Q: What does ωB97X-D3(BJ) give for the gas-phase ligand exchange Ti(CH3)CpCl2 + Al(CH3)3 → Ti(CH3)2CpCl + Al(CH3)2Cl?
A: The length of the newly formed Ti–C bond in the first product is 2.07 Å, the Mayer's bond order for the new titanium-carbon bond in the first-listed product is 1.15, the Hirshfeld atomic charge of titanium in product 1 is 0.40 e, the d(Al–Cl) of the new bond in the second product is 2.11 Å, the Mayer bond order of the new Al-Cl bond in the second product is 1.14 and the charge on the aluminum centre in the second product by Hirshfeld partitioning is 0.58 e.

Task: estimate the ωB97X-D3(BJ) result for the gas-phase protolysis TiCpCl3 + CH3OH → Ti(CH3O)Cl3 + CpH.
Answer: distance between the Ti and C atoms of the reacting bond in the first reactant 2.32 Å, Mayer bond order of the reacting Ti-C bond in the first reactant 2.13, Hirshfeld charge q_Ti in reactant 1 0.35 e, R_H–O (reacting bond in reactant 2) 0.96 Å and Mayer bond order in reactant 2 of the H–O bond involved in the reaction 0.98